Simulation summary

HSE06 gives the vacancy-calcium pair ($\mathrm{V_{O}}$–$\mathrm{Ca_{Ga}}$) in β-Ga$_2$O$_3$ (CN(Ga site) = 4 O at 1.84 Å on average, CN(O site) = 3 Ga at 1.91 Å on average, total moment 1 μ_B in the +2 charge state and 0 μ_B in the +1 charge state, using the metastable structure of the +1 charge state) (remark: the host also self-traps holes; such energies were too low in their lab check) a Franck-Condon photoionization energy for hole release from charge +2 of 1.91 eV.
HISS gives S on As's site next to a vacancy of As in zinc-blende GaAs (F-43m) (net spin 0 μB at charge 0 and 1 μB at charge -1) (remark: the same atoms are lower as another defect; it has rearranged away from the named sites; such values missed their lab check) a vertical electron photoionization energy of the defect in charge state -1 of 1.42 eV and an E$_{em}$ for hole capture at q = -1 (vertical, if radiative) of 0.30 eV.